Computed values

Li3N3SrTc (R-3) by hybrid DFT (HSE06) -> calculated band-gap energy 1.61 eV
Ag2CuMgCl6 (P1) by hybrid DFT (HSE06) -> calculated band-gap energy 1.94 eV
MgMoO6Ra2 (Fm-3m) by hybrid DFT (HSE06) -> calculated band-gap energy 3.50 eV
F6NaTiTl2 (I4/mmm) by r²SCAN+U -> calculated band-gap energy 1.70 eV
BrClIK3 (P2_1/m) by hybrid DFT (HSE06) -> calculated band-gap energy 5.14 eV
C2H8Cl3MnN (P2_1/c) by r²SCAN+rVV10 -> calculated band-gap energy 3.60 eV
CuZnF5 (P21/c) by hybrid DFT (HSE06) -> calculated band-gap energy 3.43 eV
WMo3Te2Se6 (P3m1) by r²SCAN+rVV10 -> calculated band-gap energy 0.63 eV